Calculated properties

With SCAN, we obtain for the point defect $\mathrm{Si_{Mg}}^{0}$ in Mg$_{3}$RhAl$_{3}$Si$_{2}$ (No. 157) (54-site supercell, all Δμ = 0 relative to the elemental phases) (remark: doubtful: it includes the strain energy of another functional's geometry) a formation energy of 1.3 eV.
With HSE03, we obtain for HfSn$_{2}$SiO$_{8}$ (No. 71) a mean electron effective mass of 0.33 m_e.
With PBEsol, we obtain for the point defect $\mathrm{Bi_{Ca}}$ in a sheet of CaMgSbI (1/8 substitution) a lattice constant a of 4.620 Å, a height between the outermost atoms of 10.87 Å, a mean distance from the doped site to its 6 nearest neighbours of 3.242 Å and a change in area per atom of 1.246 %.
Calculations on the point defect $\mathrm{Ge_{Al}}$ (4-fold site) in θ-aluminum oxide (1/24 substitution) with PET-OMat-S (machine-learned potential) yield a substitution energy of 3.9 eV.
With PBEsol, we obtain for the point defect $\mathrm{V_{La}}^{0}$ (6-fold site) in La$_{3}$CuN$_{3}$ (No. 123) (28-site supercell, all Δμ = 0 relative to the elemental phases) a formation energy of 5.3 eV.
With PET-OMAD-S (machine-learned potential), we obtain for Cu$_{3}$Pd$_{3}$Au$_{6}$In$_{4}$ (No. 69) a formation energy of -0.2 eV/atom.
With LDA, we obtain for Zr3Ti3Ge2Si (P-62m) a density of states within about 0.4 eV of the Fermi level of 0.773 states/eV per atom.
Calculations on Mg4IrCu (P4/mmm) with PBEsol yield an elastic constant C33 of 68.00 GPa, an elastic constant C44 of 67.61 GPa, a Poisson's ratio (Hill average) of 0.233, a longitudinal speed of sound in a polycrystal of 4.722 km/s, a transverse speed of sound in a polycrystal of 2.785 km/s and an elastic Debye temperature of 358.4 K.